PBEsol + Boltzmann transport with a constant relaxation time gives La₂Al₃Ge₄ [Cmce, no. 64] (at the r2SCAN equilibrium geometry, lattice constants ordered a < c < b) (remark: the same calculation in r2SCAN missed its lab check on Hall coefficients for a constant mean free path; the mean Hall coefficient's sign depends on the scattering that is assumed; so anisotropic that a polycrystal's value can lie far from the mean) an ordinary Hall coefficient for B ∥ a and ωcτ ≪ 1 at 295 K (RH < 0 for electrons) of -0.154 ×10⁻¹⁰ m³/C, an ordinary Hall coefficient for B ∥ b and ωcτ ≪ 1 at 295 K (RH < 0 for electrons) of 5.57 ×10⁻¹⁰ m³/C, a RH (ordinary, B → 0, B ∥ c, T = 295 K, negative if electron-like) of -0.988 ×10⁻¹⁰ m³/C and an ordinary ⟨RH⟩ (295 K, B → 0, orientation average) of 1.48 ×10⁻¹⁰ m³/C.
RPBE//r²SCAN+rVV10 gives the reaction HF(g) → HF(surface, split or whole) on α-cristobalite SiO₂(101) with 4.9 Q3 silanols per nm² before adsorption, after taking up 4.9 HF per nm² (in-plane supercell area: 1.63 nm2) (remark: not checked against measurements) an average ΔE of reaction over the coverage range from zero to the present coverage of -0.62 eV and an interval-averaged reaction energy (coverage from 3.7/nm² to the current coverage) of -0.55 eV.
r²SCAN+rVV10//rev-vdW-DF2 predicts that AlI₃* + CuI* → AlI₄* + Cu* on θ-CuAl₂(001) (Al termination) (remark: this method puts whole depositions too far uphill; an adsorbate has partly split; the surface itself rearranges) has a reaction energy relative to isolated adsorbed species, without coadsorbate interactions of 0.33 eV.
r2SCAN meta-GGA predicts that the fcc Rh(111) / 7.1 H atoms per nm² / fcc Rh(111) junction (listed from the bottom up, close-packed rows parallel, the two leads aligned) (remark: an idealized interface) has a net Bader charge per unit area of the H of -0.7 e/nm².
ωB97X-D3(BJ) predicts that an intermediate of the gas-phase ligand exchange RhCl(CO)2 + Al(N(CH3)2)3 → Rh(N(CH3)2)(CO)2 + Al(N(CH3)2)2Cl (singlet, with both the old and the new bonds) has an entropy with respect to the infinitely separated reactants (298 K, 1 bar) of -198.5 J/(mol K) and a net Hirshfeld charge on the first reactant moiety of 0.08 e.
HSE06 on r²SCAN+rVV10 geometries predicts that Pca2_1 ZrO₂:(Y,Ti) with 6.25% Y and 3.12% Ti on the cation sublattice and 1.56% charge-compensating V_O on the O sublattice (no applied stress, one quasirandom Zr₂₉Y₂TiO₆₃ supercell, single-domain homogeneous reversal, Pbcm-mediated, O crossing from one side of the cation planes to the other) has a calculated E_gap (at the transition state) of 4.64 eV.
rev-vdW-DF2 predicts that the reaction NH₂* + O* → NH* + OH* on Si-terminated NiSi₂(111) has a transition-state N–H bond length for the bond being broken of 1.29 Å, a H-O bond length in the transition state (forming bond) of 1.24 Å, a ν‡ (magnitude of the imaginary frequency, fixed slab) of 1113 cm-1, a net adsorbate charge at the transition state from Bader analysis of -2.00 e and a zero-point energy correction to the forward activation energy of -0.08 eV.
CCSD(T)//ωB97X-D3(BJ) gives the gas-phase ion-pair formation e⁻ + MoSCl2 → MoCl2⁺ + S⁻ + e⁻ (remark: not checked against measurements; some of this molecule's thresholds have a large triples correction) a thermodynamic threshold (T = 0 K) of 11.28 eV.